DFT results

[PET-MAD-S 1.6 (machine-learned potential)] Zn2SnSiP4 [I-4], P-site Se, substituted fraction x = 1/16: substitution energy = 0.0 eV
[rVV10] Sb2Se2Te [R3m], Sb-site P (next to 3 Se and 3 Te), substituted fraction x = 1/14: substitution energy = 0.8 eV
[TPSS] orthorhombic magnesium silicon nitride, Mg-site Sb, substituted fraction x = 1/8 (remark: doubtful: it includes the strain energy of another functional's geometry): substitution energy = 6.2 eV
[hybrid DFT (HSE06)] thortveitite (scandium disilicate), Si-site Zn, substituted fraction x = 1/8: substitution energy = 9.5 eV